Calculated properties

GaAlPAs (Pmm2), -3% isotropic strain within the (001) plane
functional: MS2
energy relative to the unstrained cell: 17.18 meV/atom
mean in-plane stress, positive in tension: -4.354 GPa

HfZrIr6B (F-43m), -1.5% isotropic strain within the (001) plane
functional: SevenNet-0 (machine-learned potential)
energy relative to the unstrained cell: 7.384 meV/atom
mean in-plane stress, positive in tension: -5.506 GPa

GdMnSi (P4/nmm), -1% isotropic strain within the (100) plane
functional: PET-OMat-S (machine-learned potential)
energy relative to the unstrained cell: 1.173 meV/atom
mean in-plane stress, positive in tension: -1.056 GPa

KTaO3 (Pm-3m), +2.25% shear strain between [110] and [001]
functional: vdW-DF2
energy relative to the unstrained cell: 2.048 meV/atom
shear stress: 2.154 GPa

NiPtAu2Ag4 (Pm), -3% biaxial strain in the (001) plane
functional: CHGNet 0.3.0 (machine-learned potential)
energy relative to the unstrained cell: 17.55 meV/atom
mean in-plane stress, positive in tension: -6.058 GPa

TaNb2MoC4 (Cm), sheared by +3.6% between the [100] and [010] axes
functional: PET-OMat-S (machine-learned potential)
energy relative to the unstrained cell: 9.727 meV/atom
shear stress: 7.646 GPa

Fe2PtPd4Ni5 (Pm), +0.75% isotropic strain within the (001) plane
functional: EAM (force field)
energy relative to the unstrained cell: 1.059 meV/atom
mean in-plane stress, positive in tension: 1.768 GPa

V4RhPt (F-43m), +3.6% isotropic strain within the (001) plane
functional: PET-OMAD-S (machine-learned potential)
energy relative to the unstrained cell: 30.97 meV/atom
mean in-plane stress, positive in tension: 9.959 GPa

La5AgS8 (I-4), under biaxial strain of +1.6% in the (100) plane, other dimensions fixed
functional: PBEsol
energy relative to the unstrained cell: 4.975 meV/atom
mean in-plane stress, positive in tension: 2.336 GPa

InGeP (P3m1), -1.5% isotropic strain within the (0001) plane
functional: PET-OMat-S (machine-learned potential)
energy relative to the unstrained cell: 4.741 meV/atom
mean in-plane stress, positive in tension: -2.009 GPa

In2O3 (Pbcn), +3.6% shear strain between [001] and [010]
functional: PET-OMAD-S (machine-learned potential)
energy relative to the unstrained cell: 2.903 meV/atom
shear stress: 2.088 GPa

RbLi2BrCl2 (Immm), under uniaxial strain of +1.6% in the [010] direction, other dimensions fixed
functional: PBEsol
energy relative to the unstrained cell: 0.694 meV/atom
uniaxial stress, positive in tension: 0.567 GPa

1T-PtS2 (P-3m1), +3.38% shear strain between [1-100] and [0001]
functional: r2SCAN+D3(BJ)
energy relative to the unstrained cell: 1.618 meV/atom
shear stress: 0.796 GPa

β-magnesium pyrovanadate, +1% [010] uniaxial strain
functional: r2SCAN
energy relative to the unstrained cell: 0.422 meV/atom
uniaxial stress, positive in tension: 1.112 GPa

Hg6TeS3Se2, freestanding sheet, +0.8% equibiaxial in-plane strain
functional: PBEsol
energy relative to the unstrained cell: 0.419 meV/atom
mean in-plane stress, positive in tension: 0.342 N/m

Hf2PtS2Se4 (Cm), -1% [001] uniaxial strain
functional: r2SCAN+D3(BJ)
energy relative to the unstrained cell: 0.180 meV/atom
uniaxial stress, positive in tension: -0.201 GPa

SrAuIn (Pnma), +2.25% isotropic strain within the (001) plane
functional: PET-OMat-S (machine-learned potential)
energy relative to the unstrained cell: 3.269 meV/atom
mean in-plane stress, positive in tension: 0.763 GPa

VMnCo4Ga2 (R-3m), +3% isotropic strain within the (0001) plane
functional: PET-OMat-S (machine-learned potential)
energy relative to the unstrained cell: 22.50 meV/atom
mean in-plane stress, positive in tension: 9.596 GPa

Pt3S2Se2Te2 (P3m1), +3% uniaxial strain along [11-20], other dimensions held
functional: r2SCAN+rVV10
energy relative to the unstrained cell: 9.712 meV/atom
uniaxial stress, positive in tension: 4.776 GPa

Fe2Co4Si3Ge (Pmm2), under uniaxial strain of +2% in the [001] direction, other dimensions fixed
functional: PBEsol
remark: doubtful
energy relative to the unstrained cell: 4.527 meV/atom

Zr2AgNi3In2 (P-4m2), +3% uniaxial strain along [001], other dimensions held
functional: PET-OMat-S (machine-learned potential)
energy relative to the unstrained cell: 6.596 meV/atom
uniaxial stress, positive in tension: 4.081 GPa

Au2Pb (Fd-3m), -1.5% biaxial strain in the (001) plane, other dimensions held
functional: r2SCAN
energy relative to the unstrained cell: 6.923 meV/atom
mean in-plane stress, positive in tension: -3.518 GPa

Fe2PdMn6 (C2/m), +1.6% biaxial strain in the (001) plane
functional: MACE-MPA-0 (machine-learned potential)
remark: not the ground state
energy relative to the unstrained cell: 3.560 meV/atom
mean in-plane stress, positive in tension: 2.733 GPa

K2CdTiO4 (I-4), sheared by +1.12% between the [001] and [110] axes
functional: r2SCAN
energy relative to the unstrained cell: 0.149 meV/atom
shear stress: 0.245 GPa